With r²SCAN, we obtain for Hf3MoN6 [#14] a magnetization M of 0.00 μB per atom.
With r2SCAN+rVV10, we obtain for YAl3Se6 [#2] a magnetization M of 0.00 μB per atom.
With r2SCAN+rVV10, we obtain for FeRuP3 [Pmn21] a magnetization M of 0.00 μB per atom.
With r2SCAN+rVV10, we obtain for Sc2SnO4 [#62] a magnetization M of 0.00 μB per atom.
Calculations on ZnCoF6 [#225] with r²SCAN yield a magnetization M of 0.00 μB per atom.
With r2SCAN+U+rVV10, we obtain for RbFe12Si16O48 [#5] a magnetization M of 0.01 μB per atom.
Calculations on MgSb2S4 [Fd-3m] with r²SCAN yield a magnetization M of 0.00 μB per atom.
Calculations on ZnSi2Bi2 [#143] with r2SCAN+rVV10 yield a magnetization M of 0.00 μB per atom.
With r²SCAN, we obtain for La2WO5 [#8] a magnetization M of 0.00 μB per atom.
Calculations on GaSiO2 [#166] with r²SCAN yield a magnetization M of 0.00 μB per atom.
With r2SCAN+rVV10, we obtain for ordered MoSe0.5S1.5 [#156] a magnetization M of 0.00 μB per atom.
Calculations on Mg2Pd3Ti2O12 [#2] with r2SCANh yield a magnetization M of 0.00 μB per atom.